Simulation summary

## SrCdO₂ (space group Pnma), neutral V(Cd)
r2SCAN results
change in net spin moment caused by a single vacancy: 1.12 μB

## La₃SiCl₃ (space group I4₁32)
r2SCAN+rVV10 results
mass density: 4.36 g/cc
decomposition energy ΔEd (compound minus competing phases): -33 meV per atom
E_coh: 5.05 eV per atom
electronic DOS g(EF): 0.37 per eV per atom

## YIrCu (space group Pnma), (210)-oriented surface
r2SCAN+rVV10 results
work function: 3.9 eV

## RbCuZrSe₃ (space group Cmcm)
r2SCAN+rVV10 results
atomic volume: 25 Å3/atom

## InGaTe (space group P3m1), (10-10)-oriented surface
r2SCAN results
surface energy γ: 0.3 J/m^2

## Sr₄SnO₆ (space group R-3c)
an optimally tuned hybrid (PBE-based) results
optimally tuned short-range exact-exchange fraction: 25.4 %
mean-square spread of the Wannier orbital chosen for optimal tuning: 1.26 Å²

## Sr3Ir2O9 (space group R-3c)
HSE06 results
formation energy per atom: -1.6 eV per atom

## Cd₃Zn₂TeSe₄ (space group Cm)
r2SCAN+rVV10 results
modulus of rigidity: 19 GPa
modulus of elasticity in tension: 50 GPa